* non-crystalline In–Ga–Zn oxide with [In]:[Ga]:[Zn] = 1:1:2, O atom (bonded to 2 Ga and 1 Zn; 3.73 Å from the defect) at interstitial H (charge +1; as a hydroxyl; nearest metals Zn at 2.6 Å, In at 2.6 Å, In at 2.8 Å, Zn at 2.8 Å and Ga at 3.0 Å): DFT (r2SCAN) (remark: such values missed their lab check; a learned potential made the glass) quadrupole coupling C_Q of ¹⁷O 5.04 MHz, field-gradient asymmetry η 0.86